Calculated properties

According to r2SCAN + SOC, BaAgBiSe<sub>3</sub> (P2<sub>1</sub>/m) (remark: The undoped crystal's own electrons and holes change the coefficient by 10 μV/K or more up to 10¹⁸ per cm³ at 600 K and up to 10¹⁹ at 900 K, and the second set's often at heavier doping and lower temperature too. Those values, of which some even have their sign reversed, hang on the gap, and on giving electrons and holes the same relaxation time. r2SCAN usually makes a gap too narrow. HSE06 gives these bands a gap of 1.00 eV) has a Seebeck coefficient α (undoped, direction of maximum σ, T = 300 K) of -538 uV/K and a Seebeck coefficient α without doping (second most conductive axis, T = 300 K) of -963 uV/K.
At the r2SCAN + SOC level, MgCd<sub>4</sub>Te<sub>5</sub> (I-4m2) shows an intrinsic carrier concentration at 600 K of 7e+13 cm⁻³.
At the HSE06 level, a Co<sub>i</sub> center in a-Zn<sub>20</sub>Sn<sub>20</sub>O<sub>60</sub> (average over sites) (remark: this method missed its lab check; a learned potential made the glass) shows an unrelaxed charge transition level from E<sub>VBM</sub>, +4 → +3 in the +4 geometry of 1.01 eV, a vertical defect level below E<sub>c</sub>, charge state +4 to +3 of 1.49 eV, an unrelaxed charge transition level from E<sub>VBM</sub>, +3 → +2 in the +3 geometry of 2.22 eV and a vertical defect level below E<sub>c</sub>, charge state +3 to +2 of 0.28 eV.
At the r2SCAN with HSE06 band edges level, C on O's site in Al17O21N3 (P1) (site 1a at 0.15 0.9 0.17) (remark: further charges may be stable) shows a zero-phonon line energy E<sub>ZPL</sub> for capture of a hole by the defect with charge -2 of 3.65 eV, a lattice relaxation energy for hole capture by the -2 charge state of 1.25 eV, an average phonon energy for hole capture in charge state -2 of 79 meV, a lower-bound Huang-Rhys factor for capture of a hole by the defect with charge -2 of 15.7, a crossing-point barrier for nonradiative multiphonon hole capture by the center in charge state -2 of 1.15 eV and an emission maximum assuming radiative hole capture by a center of charge -2 of 2.40 eV.
At the r2SCAN+rVV10 level, caesium tetrachloroaurate (CsAuCl<sub>4</sub>) (C2/c) shows an absolute value of eQV_zz/h at the gold nucleus of 36.7 MHz and a highest Au NQR frequency of 19.8 MHz.
At the r2SCAN level, Ba<sub>2</sub>Au<sub>6</sub>SnSi (R-3m) shows an electric field gradient V<sub>zz</sub> at Au of -18.3 ×10²¹ V/m² and an asymmetry parameter of the electric field gradient at Au of 0.03.
According to r2SCAN, LaCeCu2O2S2 (P4mm) has an average QTAIM charge of La of 2.04 e, an average QTAIM charge of Ce of 2.02 e, an average QTAIM charge of Cu of 0.43 e, an average QTAIM charge of O of -1.32 e and an average QTAIM charge of S of -1.14 e.
According to r2SCAN, Nb<sub>2</sub>Cr<sub>3</sub>Ir (P6<sub>3</sub>/mmc) has an electric field gradient V<sub>zz</sub> at Ir of -12.5 ×10²¹ V/m², an asymmetry parameter of the electric field gradient at Ir of 0.30, an absolute value of eQV_zz/h at the iridium nucleus of 247 MHz and a highest Ir NQR frequency of 125 MHz.
According to HSE06, O vacancy in Ba4O3 (P-43m) has a (0/-1) level relative to the valence band maximum of 0.37 eV and a (0/-1) level's depth below the conduction band minimum of 0.08 eV.
According to r2SCAN + SOC, Y<sub>3</sub>CuGeSe<sub>7</sub> (P6<sub>3</sub>) has an intrinsic thermopower at 600 K with a scattering rate proportional to the density of states of -664 uV/K.
At the r2SCAN shifted to the HSE06 gap level, Ag<sub>2</sub>RhF<sub>8</sub> (C2/m) shows an absorption coefficient at 589 nm from direct transitions of 41 per μm.
According to r2SCAN, CrNiP (P-62m) has a Θ<sub>CW</sub> of -166 K.
According to r2SCAN + SOC, SrMn<sub>2</sub>AsP (I4mm) has an orbital magnetic moment of manganese with spins along c of 0.013 μ_B and a μ<sub>orb</sub> of Mn (spins ∥ a) of 0.012 μ_B.
According to r2SCAN, Sc<sub>6</sub>IrGa<sub>5</sub> (Cmmm) has an electric field gradient V<sub>zz</sub> at Ir of 4.98 ×10²¹ V/m², an asymmetry parameter of the electric field gradient at Ir of 0.75, an absolute value of eQV_zz/h at the iridium nucleus of 98.2 MHz and a highest Ir NQR frequency of 53.5 MHz.
According to r2SCAN, Zr<sub>6</sub>IrIn (R-3) has an absolute value of eQV_zz/h at the iridium nucleus of 104 MHz, a highest Ir NQR frequency of 52.0 MHz, an electric field gradient V<sub>zz</sub> at In of 0.10 ×10²¹ V/m², an absolute value of eQV_zz/h at the indium nucleus of 1.82 MHz and a highest In NQR frequency of 0.303 MHz.
At the r2SCAN level, a neutral Vac<sub>Mo</sub> center in aluminium molybdate (Al<sub>2</sub>Mo<sub>3</sub>O<sub>12</sub>) (Pbcn) (Wyckoff 8d, x = 0.15, y = 0.1, z = 0.38, molybdenum-rich growth) shows an unrelaxed defect formation energy of 17.61 eV and a total moment difference (final − initial) of 2 μ_B.